Calculated properties

Cs2ZnSi (space group Cmcm), -3% biaxial strain parallel to (001), zero out-of-plane strain | DFT-r2SCAN | m_e* 0.57 m0
S (space group P2_1/c), external pressure of 4 GPa | GLLB-SC (remark: doubtful) | m_e* 1.05 m0
Rb2Cu2TiS4 (space group P42/mcm), -0.5% biaxial strain in the (001) plane | DFT-PBEsol | m_e* 0.79 m0
ScAgV2O7 (space group C2) | DFT-PBEsol | m_e* 1.86 m0